Crystal  Symmetry  Case  Theory  Remark  Result
SiSe2 (silicon diselenide)  Fdd2, orthorhombic  fixed GeSe2 cell  r²SCAN  -  mean distance to the nearest neighbour 2.300 Å; mean distance from the Si site to its 4 nearest neighbours 2.306 Å
SrSF6  C2, monoclinic  fixed BaSF6 cell  PBEsol  doubtful  mean distance to the nearest neighbour 1.932 Å
Hf3ZrCN2  I4mm  on the lattice of Hf3NbCN2  r²SCAN  -  mean distance to the nearest neighbour 2.225 Å; mean distance from the Zr site to its 5 nearest neighbours 2.248 Å
In4NP2As  P3m1, trigonal  fixed In4NP2Sb cell  r²SCAN  -  mean distance to the nearest neighbour 2.465 Å; mean distance from the As site to its 4 nearest neighbours 2.638 Å
Cd3Hg3S2Se4  P-3m1  on the lattice of Cd3Sn3S2Se4  PBEsol  -  mean distance to the nearest neighbour 2.848 Å; mean distance from the Hg site to its 6 nearest neighbours 2.893 Å
Ta2W2MoN5  P3m1, trigonal  under uniaxial strain of +2.4% in the [0001] direction, other dimensions fixed  PBEsol  -  mean distance to the nearest neighbour 2.195 Å; shortest distance from N to its first shell of neighbours 2.162 Å; longest distance from N to its first shell of neighbours 2.252 Å
HfZrZnAg  P4mm, tetragonal  fixed HfZrAuAg cell  r²SCAN  -  mean distance to the nearest neighbour 2.885 Å; mean distance from the Zn site to its 14 nearest neighbours 3.093 Å
Rh4TiAl5  P4/mmm  on the lattice of Rh4CuAl5  r²SCAN  -  mean distance to the nearest neighbour 2.557 Å; mean distance from the Ti site to its 8 nearest neighbours 2.713 Å
ScAl3N4  Pm  +3% biaxial strain in the (100) plane, other dimensions held  r²SCAN  -  mean distance to the nearest neighbour 1.933 Å; shortest distance from N to its first shell of neighbours 1.881 Å; longest distance from N to its first shell of neighbours 2.185 Å
RbCl2F  P4/mmm, tetragonal  under uniaxial strain of +1% in the [100] direction, other dimensions fixed  HSE06  -  mean distance to the nearest neighbour 2.346 Å; shortest distance from Cl to its first shell of neighbours 2.029 Å; longest distance from Cl to its first shell of neighbours 2.029 Å
ScGa4N5  I-4m2, tetragonal  fixed ScAl4N5 cell  r²SCAN  -  mean distance to the nearest neighbour 1.925 Å; mean distance from the Ga site to its 4 nearest neighbours 1.914 Å
AuGaS2  I-42d, tetragonal  fixed AgGaS2 cell  HSE06  -  mean distance to the nearest neighbour 2.370 Å; mean distance from the Au site to its 4 nearest neighbours 2.546 Å